DFT results

Crystal & System & Theory & q$_{ads}$ (Bader, net) [e] & Vacuum level shift ΔE$_{vac}$ due to adsorption [eV] \\
\hline
HCHO on a free-standing MoS$_{2}$ monolayer & molecularly adsorbed at 0.72 per nm² & r2SCAN+rVV10 & -0.02 & -0.04 \\